Compound  Theory  Remark  Standard deviation over samples of the activation energy of the defect's diffusivity at charge +1, 100 to 400 °C [eV]
interstitial hydrogen in amorphous indium gallium zinc oxide (In:Ga:Zn = 10:1:1)  HISS + transition-state theory with r²SCAN prefactors  a learned potential made the glass; the activation energy is too high, to judge by measurements  0.15
hydrogen interstitial defect in a-In-Zn-O, In/Zn = 2/1  DD-PBE0 + transition-state theory with r²SCAN prefactors  a learned potential made the glass; the activation energy is too high, to judge by measurements  0.23
hydrogen interstitial defect in a-In-Mg-O, In/Mg = 5/1  HISS + transition-state theory with r²SCAN prefactors  a learned potential made the glass; the activation energy is too high, to judge by measurements on In-Ga-Zn oxides  0.20